Simulation summary

compound & symmetry & theory & result \\
\hline
CdI2-type GeI2 & P-3m1 & r2SCAN and r2SCAN+rVV10 & ε_∞ 7.36; ε_ion 35.1; index of refraction (n) 2.71; optical birefringence 0.589; reflectivity below the band gap 0.213; electronic polarizability 17.3 Å³ per formula unit \\
V2NiO6 & C2/m, No. 12 & r2SCAN+U & formation enthalpy -2.10 eV per atom \\